monoclinic Pb3Cd2S5 (C2/m), Ga atom occupying a Pb lattice site (Ga(Pb)) (site 1 of 2), 1 out of 9
functional: PET-OMat-S (machine-learned potential)
ΔE_sub: 0.55 eV

tetragonal Pt2NiGa (P4/mmm), neutral Pt on the Ga site (Pt(Ga)), pure-element reservoirs, 32-atom supercell
functional: DFT (LDA)
remark: doubtful: it includes the strain energy of another functional's geometry
energy of formation: 1.95 eV

orthorhombic Ti3S (Cmcm), Cl atom occupying a S lattice site (Cl(S)), 1 out of 6
functional: DFT-PBEsol
ΔE_sub: 2.24 eV

(100) monoclinic MgZrTiO5 surface (C2/m), t_film = 10.0 Å
functional: HSEsol
conduction band minimum below the vacuum level: 3.95 eV

orthorhombic BaZnGa (Pnma), neutral Ga on the Zn site (Ga(Zn)), 24-site supercell
functional: DFT-PBEsol
mean density of states in a window of roughly ±0.4 eV centred on E_F: 0.607 states/eV per atom

tetragonal Zr2Ti2GeSi (P4mm), neutral Ti on the Zr site (Ti(Zr)) (next to 1 Ge and 4 Si), 24-site supercell
functional: MGGAC
mean density of states in a window of roughly ±0.4 eV centred on E_F: 0.760 states/eV per atom

monoclinic TaS5 (P21/m)
functional: rVV10
B_0: 34 GPa

(010) orthorhombic Co2PtNi3 surface (Amm2), t_film = 3.9 Å
functional: DFT-PBEsol
electron work function: 4.81 eV

trigonal Zr6NO (P-31c)
functional: DFT-HSE06
mean density of states in a window of roughly ±0.4 eV centred on E_F: 0.436 states/eV per atom

tetragonal Mg2LaInSi (I4mm), Pb atom occupying a Mg lattice site (Pb(Mg)), 1 out of 10
functional: DFT-HSE06
mean density of states in a window of roughly ±0.4 eV centred on E_F: 0.383 states/eV per atom

(010) monoclinic Zr2Ti3Si4 surface (P21/c), t_film = 13.5 Å
functional: DFT-HSE06
electron work function: 3.17 eV

triclinic W2NCl8 (P-1), F atom occupying a Cl lattice site (F(Cl)) (site 4 of 4), 1 out of 24
functional: DFT (LDA)
remark: doubtful: it includes the strain energy of another functional's geometry
ΔE_sub: -1.83 eV

(110) monoclinic MgAg8Sn2 surface (C2/m), t_film = 3.9 Å
functional: vdW-DF2
remark: doubtful: it includes the strain energy of another functional's geometry
surface energy per unit area: 0.58 J/m^2

trigonal La3PdAl3Si2 (P31m)
functional: DFT-PBEsol
mean density of states in a window of roughly ±0.4 eV centred on E_F: 0.491 states/eV per atom

monoclinic ZrTiAg8 (C2/m)
functional: r²SCAN+D3(BJ)
mean density of states in a window of roughly ±0.4 eV centred on E_F: 0.467 states/eV per atom
ΔH_mix relative to ZrAg4 (Immm) and TiAg4 (Immm): 1.774 meV per atom

(110) tetragonal Sr3CaZn2 surface (P4mm), t_film = 10.9 Å
functional: DFT-r2SCAN
mean density of states in a window of roughly ±0.2 eV centred on E_F: 0.981 states/eV per atom

cubic Be6NiO8 (Fm-3m)
functional: AK13
hole effective mass (harmonic mean over directions): 1.414 m₀

cubic La2Ir2O7 (Fd-3m), S atom occupying an O lattice site (S(O)) (next to 4 La), 1 out of 28
functional: SCAN+rVV10
mean density of states in a window of roughly ±0.4 eV centred on E_F: 0.407 states/eV per atom

TiVO4 (Pmc21), Fe substituting for V, 1 in 4
functional: r²SCANh
computed maximum bandgap in the neighbourhood of the Fermi energy: 1.350 eV
computed gap between the highest occupied and lowest unoccupied levels: 1.350 eV
total spin magnetic moment of the cell: 7 μB
largest single-site spin moment (m_max): 3.994 μB

(11-20) trigonal CsMnBiCl6 surface (P312), t_film = 6.8 Å
functional: HISS
E_vac − E_VBM: 8.21 eV

(11-20) rhombohedral Zr3C surface (R-3m), t_film = 9.7 Å
functional: DFT-PBEsol
surface energy per unit area: 2.18 J/m^2

orthorhombic RuN2 (Pnnm), C atom occupying a N lattice site (C(N)), 12.5% C substitution
functional: DFT (LDA)
mean density of states in a window of roughly ±0.4 eV centred on E_F: 0.415 states/eV per atom

VZn3Ga3 (R-3m), neutral Zn-on-V antisite, 28-atom cell, from the pure elements
functional: DFT-PBEsol
energy of formation: 2.62 eV

(10-11) rhombohedral RhPd4 surface (R-3m), t_film = 9.4 Å
functional: rev-vdW-DF2
remark: doubtful: it includes the strain energy of another functional's geometry
surface energy per unit area: 2.06 J/m^2

monoclinic Ga3AlSiO8 (Cm), Cl atom occupying an O lattice site (Cl(O)) (site 2 of 8), 1 out of 16
functional: DFT-r2SCAN
unit cell dimension a: 12.52 angstrom
lattice parameter b: 2.942 angstrom
lattice parameter c: 9.221 angstrom
mean dopant-site bond length (CN = 3): 2.299 angstrom
per-atom volume change ΔV/V_0: 7.798 %

Zr6RuTeSe (P-6)
functional: rSCAN
mean density of states in a window of roughly ±0.4 eV centred on E_F: 0.750 states/eV per atom

(10-11) rhombohedral Hf5N4 surface (R-3m), t_film = 8.2 Å
functional: PET-OMAD-S (machine-learned potential)
remark: doubtful: the cells may differ in a second way, such as a distortion that only some of them made, so their differences needn't come from the stated change
surface energy per unit area: 2.30 J/m^2

Y2Sc2CdIn11 (I4mm), middle pair
functional: DFT-r2SCAN
mean density of states in a window of roughly ±0.4 eV centred on E_F: 0.399 states/eV per atom

(10-10) trigonal Ni2H surface (P-3m1), t_film = 10.9 Å
functional: DFT-HSE06
magnetic moment per atom: 0.52 μB per atom

Fe5Co3B8 (Cm), Zn substituting for Co (site 1 of 2), 1 in 6
functional: DFT-r2SCAN
remark: doubtful
mean density of states in a window of roughly ±0.4 eV centred on E_F: 0.528 states/eV per atom
spin polarization around the Fermi energy: -25.88 %
total spin magnetic moment of the cell: 15.6 μB
largest single-site spin moment (m_max): 2.282 μB

Pd8Te, (110) slab, about 12 Å thick, with platinum in place of the outermost palladium
functional: DFT-HSE06
computed E_gap: 0.00 eV

Ga3VO7 (R3m)
functional: DFT-HSE06
computed maximum bandgap in the neighbourhood of the Fermi energy: 4.950 eV
computed gap between the highest occupied and lowest unoccupied levels: 4.950 eV